Simulation summary

| formula | symmetry | theory | result |
|---|---|---|---|
| CuZnPtO4 | Imma | r2SCAN meta-GGA | slope of Eg versus pressure 6.4 meV/GPa; calculated band gap volume deformation potential -1.07 eV; d(log moment)/d(log volume) 0.06; bulk modulus 168 GPa |
| Ca2Pd4SnSi3 | P-4m2 | r2SCAN meta-GGA | Si 3p orbital occupancy per atom 3.1; mean energy of the filled silicon 3p states measured from the Fermi level -3.31 eV |
| Ti2CoCu | P4/mmm | r2SCAN meta-GGA | reflection dip wavelength λ_dip 620 nm; R at the reflectance dip 41 % |
| LaZr2Zn9 | R-3m | r2SCAN meta-GGA | average volume of lanthanum atoms by Bader partitioning 21.9 Å3; average volume of zirconium atoms by Bader partitioning 17.1 Å3; average volume of zinc atoms by Bader partitioning 16.5 Å3 |
| Ti4FeRh5 | P4/mmm | r2SCAN meta-GGA | V/N 14.4 Å³ per atom |
| Nb2Ni3Pt4 | C2/m | r2SCAN meta-GGA | imaginary part of the interband dielectric function at 0.5 eV 76; imaginary part of the interband dielectric function at 0.75 eV 45; imaginary part of the interband dielectric function at 1 eV 37; imaginary part of the interband dielectric function at 1.25 eV 41; imaginary part of the interband dielectric function at 1.5 eV 34; imaginary part of the interband dielectric function at 2 eV 32 |
| Sn2Sb2Se5 | P-3m1 | HSE06 hybrid DFT | calculated minimum vertical gap between the valence and conduction bands 0.38 eV; calculated Eg^SOC 0.31 eV; calculated direct gap Eg,dir with spin-orbit coupling included 0.31 eV |
| Ru5Ir3 | Cmmm | r2SCAN meta-GGA | average volume of ruthenium atoms by Bader partitioning 13.0 Å3; average volume of iridium atoms by Bader partitioning 15.1 Å3 |
| Cs2TlAl3F12 | R-3m | r2SCAN meta-GGA | V/N 15.4 Å³ per atom |
| LaGdO2 | R-3m | r2SCAN meta-GGA | Gd 4f orbital occupancy per atom 7.1; mean energy of the filled gadolinium 4f states measured from the Fermi level -5.60 eV; O 2p orbital occupancy per atom 4.8; mean energy of the filled oxygen 2p states measured from the Fermi level -5.79 eV |
| FeIr2Zn | C2/m | r²SCAN + spin-orbit coupling | anisotropy constant K 5.12 MJ/m³; magnetocrystalline anisotropy energy 1.7 meV per magnetic atom; magnetic anisotropy field HK 16 T; magnetic hardness parameter κ 3.12; theoretical (BH)_max 131 kJ/m³; spin magnetization 0.81 T |
| Cs3Ag2CdBr9 | P-3m1 | HSE06 hybrid DFT | calculated bandgap energy 0.00 eV |
| Cd2PdF8 | C2/m | r²SCAN + spin-orbit coupling | r2SCAN band gap with spin-orbit coupling 2.45 eV |
| Cs2Br3Cl6 | C2/c | r²SCAN+rVV10 | Vzz(Cs) -5.20 ×10²¹ V/m²; η of the EFG at Cs 0.57; size of the Cs NMR quadrupolar coupling CQ 0.431 MHz; max. NQR freq. (Cs) 0.089 MHz |
| La8P3OTe4 | R-3m | r²SCAN+rVV10 | Vzz(P) -0.56 ×10²¹ V/m²; η of the EFG at P 0.54; Vzz(O) 0.11 ×10²¹ V/m²; η of the EFG at O 0.00; size of the O NMR quadrupolar coupling CQ 0.070 MHz; max. NQR freq. (O) 0.021 MHz |
| Ca8NiN2 | C2/m | r2SCAN meta-GGA | minimum Ca–N interatomic distance 2.35 Å; minimum Ca–Ni interatomic distance 2.79 Å |
| MnV4S8 | C2/m | r2SCAN meta-GGA | V/N 17.8 Å³ per atom |
| LaFeN3 | P-1 | r2SCAN meta-GGA | bulk modulus B0 112 GPa |
| Sc3RuCu2 | P4/mmm | r2SCAN meta-GGA | V/N 16.8 Å³ per atom |
| Sc6Al2CO | Fm-3m | r2SCAN meta-GGA | Re(ε) at 633 nm 15; imaginary permittivity ε″ at 633 nm 23 |
| C8H8INO4S | P-1 | r²SCAN+rVV10 | minimum H–O interatomic distance 1.01 Å; minimum H–N interatomic distance 1.02 Å; minimum C–H interatomic distance 1.08 Å; minimum C–O interatomic distance 1.23 Å; smallest carbon–carbon separation d_min 1.39 Å; minimum O–S interatomic distance 1.44 Å |
| SrPd3Ge2 | Imma | r2SCAN meta-GGA | Fermi-level DOS projected onto Sr 4d orbitals (per eV per Sr atom) 0.45; Fermi-level DOS projected onto Pd 4d orbitals (per eV per Pd atom) 0.22; Fermi-level DOS projected onto Ge 4s orbitals (per eV per Ge atom) 0.066; Fermi-level DOS projected onto Ge 4p orbitals (per eV per Ge atom) 0.37 |
| CuAmBr6 | C2/m | r²SCAN+U+rVV10 | mean energy of the filled bromine 4p states measured from the Fermi level -2.00 eV |
| Mn3Pt4Au | Pmmm | r2SCAN meta-GGA | DOS at EF 0.23 per eV per atom |